Computed values

We ran DFT-r2SCAN on SrIrSn2 [Cmcm] and found that its average QTAIM atomic volume of Sr is 19.2 Å³, its average QTAIM atomic volume of Ir is 26.5 Å³ and its average QTAIM atomic volume of Sn is 25.8 Å³.
We ran r2SCAN+U on Mg2CrO2(BO3) [Pbam] and found that its average QTAIM atomic volume of Mg is 4.5 Å³, its average QTAIM atomic volume of Cr is 7.8 Å³, its average QTAIM atomic volume of B is 1.5 Å³ and its average QTAIM atomic volume of O is 13.1 Å³.
When dhcp Y [P6_3/mmc, no. 194] is calculated with DFT-r2SCAN, the average QTAIM atomic volume of Y is 32.3 Å³.
We ran DFT-r2SCAN on Na3SbBO7P [P2_1/m, no. 11] and found that its average QTAIM atomic volume of Na is 9.1 Å³, its average QTAIM atomic volume of Sb is 18.9 Å³, its average QTAIM atomic volume of B is 1.8 Å³, its average QTAIM atomic volume of P is 2.9 Å³ and its average QTAIM atomic volume of O is 17.2 Å³.